Calculated properties

amorphous InGaZnO4, In atom (bonded to 5 O; to 6 O without the defect; 3.77 Å from the defect) at interstitial H (charge -1; as H on metal; nearest metals Zn at 1.6 Å, Ga at 1.8 Å, Ga at 2.7 Å, In at 3.1 Å and Ga at 3.3 Å) by DFT (r2SCAN) (remark: such values missed their lab check, which had only other elements; a learned potential made the glass; usually not the lowest form at this charge) => ¹¹⁵In quadrupole coupling C_Q (eQV_zz/h) 165 MHz, ηQ 0.43
α-cristobalite SiO2(101) terminated by 4.9 non-geminal single silanol groups per nm², reaction O-Hf(C5H5)(NMe2)2* + NH3 → O-Hf(NH2)(NMe2)2* + CpH (co-reactant's ligand exchange; following O-H* + HfCp(NMe2)3 → O-Hf(C5H5)(NMe2)2* + HNMe2; the grafted Hf is bonded to one O of the surface), 1.63 nm² simulation cell by transition-state theory on HSE06-D3(BJ)//r2SCAN+rVV10 (remark: r2SCAN+rVV10 missed its lab check on barriers; a barrierless path may exist; a higher saddle may lie on the way; the products lie above the transition state) => log₁₀ of the first-order rate constant for reaction from the adsorbed state, in s⁻¹, at 300 °C 0.5, log₁₀ of the first-order rate constant for reaction from the adsorbed state, in s⁻¹, at 400 °C 2.4
bare (0001) face of ruthenium, 1,3-dimethylimidazol-2-ylidene adsorbed, 1.01 nm² periodic slab model by RPBE//r2SCAN+rVV10 (remark: not checked against measurements) => adsorption energy for molecular (undissociated) adsorption, negative if favorable -0.77 eV
Rh [Fm-3m, #225], one bromine atom captured by a single vacancy, Br coordinated by 12 Rh, vacancy formation energy included, Br from HBr releasing H2 by r2SCAN+rVV10 on rescaled r2SCAN geometries (remark: not checked against measurements) => solution energy without ZPE correction 3.30 eV, heat of solution with the ZPE correction calculated in r2SCAN 3.29 eV